First-principles data

At the r2SCAN level, the (100) surface of Mg3Hg2Se5 (I-4m2) (4.3 Å film) shows an ionization potential of 5.71 eV.

At the r2SCAN level, the (001) surface of CrAl2 (I41/amd) (17.3 Å film) shows a surface energy of 1.45 J/m².

At the HSE06 level, Si substituting for Sb (Si_Sb) (site 1 of 3) in In2Ga3AlSb6 (P-4m2, #115) (1 in 12) (remark: doubtful: it includes the strain energy of another functional's geometry) shows a substitution energy of 1.39 eV.

At the HSE06 level, Se substituting for At (Se_At) in Ca2AgO6At (R3, #146) (1 in 4) shows a theoretical widest gap near the Fermi level of 2.113 eV.

According to HSE06, the (001) surface of RuRh4 (I4/m) (3.8 Å film) has a work function of 5.07 eV.

At the optB86b-vdW level, LaTa2SiGeC (P4mm) (remark: doubtful: it includes the strain energy of another functional's geometry) shows an energy of mixing from LaTa2Si2C and LaTa2Ge2C in the P4/mmm structure of -2.796 meV/atom.

At the r²SCAN+D3(BJ)-ATM level, a neutral native F interstitial (F_i) in sodium hexafluorobismuthate (R-3, #148) (32-atom cell) shows a net spin moment of the cell of 1 μB and a largest spin moment on one atom of 0.541 μB.

At the r2SCAN level, Au substituting for Ni (Au_Ni) in Heusler LiNi2Ge (1 in 16) shows a density of states within about 0.4 eV of the Fermi level of 0.574 states/eV per atom.